Calculated properties

Compound & Symmetry & Functional & κ_C/(κ_P + κ_C) at T = 300 K (r2SCAN+U phonon BTE) [%] & Lattice thermal conductivity anisotropy κ_max/κ_min at 300 K (r2SCAN+U, BTE) & r2SCAN+U BTE phonon thermal conductivity κ_ph in the direction of poorest heat conduction at 300 K [W/m·K] & Mean relative phonon linewidth at 300 K (BTE, r2SCAN+U) [%] & Average κ_lat (r2SCAN+U, 300 K) [W/m·K] \\
\hline
orthorhombic ZnNiPt2O6 & No. 65 & Boltzmann equation in r²SCAN+U & 0.87 & 1.88 & 18.79 & 1.44 & 26.1 \\